We ran DFT (r2SCAN) on Pt3Au2 (R-3m) and found that its ⟨γ⟩_Wulff is 1.207 J/m2, its area fraction of the dominant facet family in the Wulff shape is 31 %, its ECS flatness is 1.33, its sphericity Ψ of the equilibrium particle shape is 0.90 and its E_form (5 nm NP) is 0.189 eV atom⁻¹.
We ran DFT (PBEsol) on YCu2Te3 (C2/m) and found that its ⟨γ⟩_Wulff is 0.32 J/m2, its area fraction of the dominant facet family in the Wulff shape is 30 %, its ECS flatness is 1.36, its elongation of the equilibrium crystal habit is 1.41, its sphericity Ψ of the equilibrium particle shape is 0.87 and its E_form (5 nm NP) is -0.507 eV atom⁻¹.
When monoclinic hafnia (P2_1/c) is calculated with DFT-LDA, the ⟨γ⟩_Wulff is 1.52 J/m2, the area fraction of the dominant facet family in the Wulff shape is 49 %, the ECS flatness is 1.12, the elongation of the equilibrium crystal habit is 1.06, the sphericity Ψ of the equilibrium particle shape is 0.89 and the E_form (5 nm NP) is -3.726 eV atom⁻¹.
When LiYGa4 (P-6m2) is calculated with r2SCAN+rVV10, the ⟨γ⟩_Wulff is 1.25 J/m2, the area fraction of the dominant facet family in the Wulff shape is 34 %, the ECS flatness is 1.269, the elongation of the equilibrium crystal habit is 1, the sphericity Ψ of the equilibrium particle shape is 0.96 and the E_form (5 nm NP) is -0.401 eV atom⁻¹.
When Rb3OCl (Pnma) is calculated with r2SCAN+rVV10, the ⟨γ⟩_Wulff is 0.29 J/m2, the area fraction of the dominant facet family in the Wulff shape is 40 %, the ECS flatness is 1.018, the elongation of the equilibrium crystal habit is 1.01, the sphericity Ψ of the equilibrium particle shape is 0.93 and the E_form (5 nm NP) is -1.494 eV atom⁻¹.
When TiGaSi (Cmcm) is calculated with DFT-LDA, the ⟨γ⟩_Wulff is 1.80 J/m2, the area fraction of the dominant facet family in the Wulff shape is 40 %, the ECS flatness is 1.093, the elongation of the equilibrium crystal habit is 1.14, the sphericity Ψ of the equilibrium particle shape is 0.94 and the E_form (5 nm NP) is -0.382 eV atom⁻¹.
We ran r2SCAN+rVV10 on Li2SrI4 (Pnma) (remark: with most of the surface rearranged) and found that its ⟨γ⟩_Wulff is 0.23 J/m2, its area fraction of the dominant facet family in the Wulff shape is 42 %, its ECS flatness is 1, its elongation of the equilibrium crystal habit is 1.508, its sphericity Ψ of the equilibrium particle shape is 0.91 and its E_form (5 nm NP) is -1.529 eV atom⁻¹.
When Ti2ZnN (P6_3/mmc) is calculated with DFT (r2SCAN), the ⟨γ⟩_Wulff is 1.944 J/m2, the area fraction of the dominant facet family in the Wulff shape is 46 %, the ECS flatness is 1, the elongation of the equilibrium crystal habit is 1.15, the sphericity Ψ of the equilibrium particle shape is 0.94 and the E_form (5 nm NP) is -0.937 eV atom⁻¹.
We ran DFT (r2SCAN) on TaGeSi (P3_212) and found that its ⟨γ⟩_Wulff is 1.82 J/m2, its ECS flatness is 1, its elongation of the equilibrium crystal habit is 1.1, its sphericity Ψ of the equilibrium particle shape is 0.97 and its E_form (5 nm NP) is -0.088 eV atom⁻¹.
When Ba2O(SeO4) (P2_1/c) is calculated with r2SCAN+rVV10, the ⟨γ⟩_Wulff is 0.47 J/m2, the area fraction of the dominant facet family in the Wulff shape is 30 %, the ECS flatness is 1.32, the elongation of the equilibrium crystal habit is 1.037, the sphericity Ψ of the equilibrium particle shape is 0.89 and the E_form (5 nm NP) is -2.072 eV atom⁻¹.
We ran DFT (r2SCAN) on ScHf4N6 (C2/m) and found that its ⟨γ⟩_Wulff is 1.46 J/m2, its area fraction of the dominant facet family in the Wulff shape is 62 %, its ECS flatness is 1.041, its elongation of the equilibrium crystal habit is 1.02, its sphericity Ψ of the equilibrium particle shape is 0.83 and its E_form (5 nm NP) is -1.771 eV atom⁻¹.
We ran r2SCAN+rVV10 on Sc3TiN4 (R-3m) and found that its ⟨γ⟩_Wulff is 1.614 J/m2, its area fraction of the dominant facet family in the Wulff shape is 100 %, its ECS flatness is 1, its elongation of the equilibrium crystal habit is 1, its sphericity Ψ of the equilibrium particle shape is 0.81 and its E_form (5 nm NP) is -2.044 eV atom⁻¹.
When Sc2NiGe (P2_1/m) is calculated with r2SCAN+rVV10, the ⟨γ⟩_Wulff is 1.443 J/m2, the area fraction of the dominant facet family in the Wulff shape is 29 %, the ECS flatness is 1.03, the elongation of the equilibrium crystal habit is 1.09, the sphericity Ψ of the equilibrium particle shape is 0.91 and the E_form (5 nm NP) is -0.410 eV atom⁻¹.
When YHf3N4 (Cmmm) is calculated with DFT (r2SCAN), the ⟨γ⟩_Wulff is 1.559 J/m2, the area fraction of the dominant facet family in the Wulff shape is 60 %, the ECS flatness is 1.02, the elongation of the equilibrium crystal habit is 1, the sphericity Ψ of the equilibrium particle shape is 0.82 and the E_form (5 nm NP) is -1.735 eV atom⁻¹.
Experiment gives Co (Fm-3m) a mean surface energy of 2.282 J/m² (high temperature, near melting point). When face-centered cubic cobalt is calculated with DFT (r2SCAN), the ⟨γ⟩_Wulff is 2.489 J/m2, the area fraction of the dominant facet family in the Wulff shape is 49 %, the ECS flatness is 1, the elongation of the equilibrium crystal habit is 1, the sphericity Ψ of the equilibrium particle shape is 0.94 and the E_form (5 nm NP) is 0.214 eV atom⁻¹.
We ran DFT (r2SCAN) on Fe5Ni6Si (Pmmm) and found that its ⟨γ⟩_Wulff is 2.28 J/m2, its ECS flatness is 1.05, its elongation of the equilibrium crystal habit is 1.007, its sphericity Ψ of the equilibrium particle shape is 0.94 and its E_form (5 nm NP) is 0.027 eV atom⁻¹.
When Ta2V3Ru (P6_3/mmc) is calculated with r2SCAN+rVV10, the ⟨γ⟩_Wulff is 3.40 J/m2, the area fraction of the dominant facet family in the Wulff shape is 23 %, the ECS flatness is 1, the elongation of the equilibrium crystal habit is 1.04, the sphericity Ψ of the equilibrium particle shape is 0.98 and the E_form (5 nm NP) is 0.092 eV atom⁻¹.
We ran DFT (PBEsol) on La5AsS4 (I4/mmm) and found that its ⟨γ⟩_Wulff is 0.655 J/m2, its ECS flatness is 1.01, its elongation of the equilibrium crystal habit is 1, its sphericity Ψ of the equilibrium particle shape is 0.81 and its E_form (5 nm NP) is -1.947 eV atom⁻¹.
We ran DFT (PBEsol) on epsilon-dititanium nitride (P4_2/mnm) and found that its ⟨γ⟩_Wulff is 2.646 J/m2, its area fraction of the dominant facet family in the Wulff shape is 36 %, its ECS flatness is 1, its elongation of the equilibrium crystal habit is 1.07, its sphericity Ψ of the equilibrium particle shape is 0.95 and its E_form (5 nm NP) is -1.212 eV atom⁻¹.
When Zr2Ni7 (C2/m) is calculated with DFT (r2SCAN), the ⟨γ⟩_Wulff is 2.387 J/m2, the area fraction of the dominant facet family in the Wulff shape is 15 %, the ECS flatness is 1, the elongation of the equilibrium crystal habit is 1.05, the sphericity Ψ of the equilibrium particle shape is 0.96 and the E_form (5 nm NP) is -0.168 eV atom⁻¹.
When Zr2Zn3Al (R-3m) is calculated with r2SCAN+rVV10, the ⟨γ⟩_Wulff is 1.968 J/m2, the ECS flatness is 1.01, the elongation of the equilibrium crystal habit is 1, the sphericity Ψ of the equilibrium particle shape is 0.97 and the E_form (5 nm NP) is -0.196 eV atom⁻¹.
When HfFe3 (P3m1) is calculated with DFT (r2SCAN), the ⟨γ⟩_Wulff is 2.52 J/m2, the area fraction of the dominant facet family in the Wulff shape is 27 %, the ECS flatness is 1.02, the elongation of the equilibrium crystal habit is 1, the sphericity Ψ of the equilibrium particle shape is 0.98 and the E_form (5 nm NP) is 0.096 eV atom⁻¹.
We ran r2SCAN+rVV10 on monoclinic GaAlO3 (C2/m) (remark: with most of the surface rearranged) and found that its ⟨γ⟩_Wulff is 1.24 J/m2, its area fraction of the dominant facet family in the Wulff shape is 49 %, its ECS flatness is 1.23, its elongation of the equilibrium crystal habit is 1.14, its sphericity Ψ of the equilibrium particle shape is 0.83 and its E_form (5 nm NP) is -2.643 eV atom⁻¹.
When ZnBeTe2 (P-4m2) (face: (0 0 1)) is calculated with r2SCAN+rVV10, the ⟨γ⟩_Wulff is 0.49 J/m2, the area fraction of the dominant facet family in the Wulff shape is 69 %, the ECS flatness is 1.01, the elongation of the equilibrium crystal habit is 1, the sphericity Ψ of the equilibrium particle shape is 0.90 and the E_form (5 nm NP) is -0.377 eV atom⁻¹.
We ran r2SCAN+rVV10 on Hf4Bi3Te (P-6m2) (remark: with most of the surface rearranged) and found that its ⟨γ⟩_Wulff is 0.84 J/m2, its ECS flatness is 1, its elongation of the equilibrium crystal habit is 1.29 and its E_form (5 nm NP) is -0.094 eV atom⁻¹.
We ran r2SCAN+rVV10 on Sc5Bi4Se (R-3m) and found that its ⟨γ⟩_Wulff is 0.663 J/m2, its ECS flatness is 1, its elongation of the equilibrium crystal habit is 1, its sphericity Ψ of the equilibrium particle shape is 0.82 and its E_form (5 nm NP) is -0.880 eV atom⁻¹.
When Zr2ZnN (P63/mmc) is calculated with DFT (r2SCAN) (remark: with most of the surface rearranged), the ⟨γ⟩_Wulff is 1.61 J/m2, the area fraction of the dominant facet family in the Wulff shape is 33.4 %, the ECS flatness is 1, the elongation of the equilibrium crystal habit is 1.25, the sphericity Ψ of the equilibrium particle shape is 0.94 and the E_form (5 nm NP) is -0.855 eV atom⁻¹.
We ran DFT (PBEsol) on rock-salt ScS (Fm-3m) and found that its ⟨γ⟩_Wulff is 0.60 J/m2, its area fraction of the dominant facet family in the Wulff shape is 100 %, its ECS flatness is 1, its elongation of the equilibrium crystal habit is 1 and its E_form (5 nm NP) is -1.914 eV atom⁻¹.
When Y3InN (Pm-3m) is calculated with r2SCAN+rVV10, the ⟨γ⟩_Wulff is 1.475 J/m2, the area fraction of the dominant facet family in the Wulff shape is 54 %, the ECS flatness is 1, the elongation of the equilibrium crystal habit is 1, the sphericity Ψ of the equilibrium particle shape is 0.94 and the E_form (5 nm NP) is -0.959 eV atom⁻¹.
When Ta3AlB8 (P6/mmm) (face: (1 0 4)) is calculated with DFT (r2SCAN), the ⟨γ⟩_Wulff is 1.67 J/m2, the ECS flatness is 1.83, the elongation of the equilibrium crystal habit is 1, the sphericity Ψ of the equilibrium particle shape is 0.87 and the E_form (5 nm NP) is -0.395 eV atom⁻¹.
We ran r2SCAN+rVV10 on CuHg2GaSe4 (I-4) and found that its ⟨γ⟩_Wulff is 0.457 J/m2, its ECS flatness is 1.09, its elongation of the equilibrium crystal habit is 1, its sphericity Ψ of the equilibrium particle shape is 0.92 and its E_form (5 nm NP) is -0.304 eV atom⁻¹.
We ran DFT (r2SCAN) on TaPt6Zn (P4/mmm) and found that its ⟨γ⟩_Wulff is 2.10 J/m2, its area fraction of the dominant facet family in the Wulff shape is 46 %, its ECS flatness is 1, its elongation of the equilibrium crystal habit is 1.05 and its E_form (5 nm NP) is -0.397 eV atom⁻¹.